DFT results

1. B11 CuTi: GGA-PBEsol ρλ figure of merit for basal-plane transport 9.461 10⁻¹⁶ Ω m², out-of-plane (c-axis) ρλ product 13.84 10⁻¹⁶ Ω m²